DFT results

Q: What does LDA give for triclinic PbSi5 [No. 2]?
A: The formation energy is 0.21 eV/atom.

Task: estimate the PBE0@PBE result for W2SSe3 [P3m1].
Answer: calculated band gap 1.72 eV

Task: estimate the PET-OMat-S (machine-learned potential) result for Sb2FeGaO6 [R3] (-3% biaxial strain in the (0001) plane, other dimensions held).
Answer: energy relative to the unstrained cell 18.88 meV/atom and mean in-plane stress, positive in tension -8.084 GPa

Q: What does PBE give for orthorhombic TaNbP2 [No. 44] (Imm2 configuration, 17% heteroatomic pairs)?
A: The volume is 15.9 Å³/atom.

Q: What does r²SCAN give for ZrNb5C6 [R32] (at 3 GPa)?
A: The volume is 11.8 Å³/atom.

Task: estimate the PBEsol result for orthorhombic In2GaAlSbAs3 [No. 25] (+2% strain along the [010] axis, no transverse cell relaxation).
Answer: energy relative to the unstrained cell 3.068 meV/atom and uniaxial stress, positive in tension 1.968 GPa

Q: What does r²SCAN+D3(BJ)-ATM give for rhombohedral InGaTe3 [No. 155]?
A: The volume is 29.9 Å³/atom.

Task: estimate the SevenNet-0+D3(BJ) (machine-learned potential) result for monoclinic Sc5AlN6 [No. 12].
Answer: shear modulus (Hill average) 116.5 GPa and Young's modulus (Hill average) 297.3 GPa

Task: estimate the GLLB-SC result for a sheet of Sn2SSe.
Answer: calculated band gap 1.80 eV

Task: estimate the WC result for tetragonal HfZrSe4 [No. 115] (remark: doubtful: it includes the strain energy of another functional's geometry).
Answer: formation energy -1.09 eV/atom

Task: estimate the PBE result for orthorhombic HfZr3O8 [No. 47].
Answer: formation energy -3.41 eV/atom

Task: estimate the rVV10 result for tetragonal InAlP2 [No. 115] (-1% equibiaxial strain in (001)).
Answer: energy relative to the unstrained cell 1.551 meV/atom and mean in-plane stress, positive in tension -1.052 GPa